VASP (PBEsol, Makov-Payne) gives three-coordinated O vacancy next to Nb and Si dopants in the polar phase of HfO₂ (Δμ(O) = −4 eV) a trap depth of the first electron of 2.14 eV, an optical depth of the first trapped electron of 3.05 eV and an EB of 0.640 eV. r2SCAN meta-GGA predicts that NbGeSb (P4/nmm) has a ρ of 8.31 g/cm^3, an E_coh per atom of 4.66 eV per atom and a density of states at the Fermi level of 0.23 per eV per atom. r2SCAN meta-GGA gives the V_O⁰ defect in cubic BiKO₃ (Pn3̄, cubic) a net moment change per monovacancy (ΔM_vac) of 0.00 μB. r2SCAN meta-GGA gives tetragonal Cu₂SrO₂ (I4₁/amd, tetragonal) a magnetic moment per atom of 0.0 μB per atom.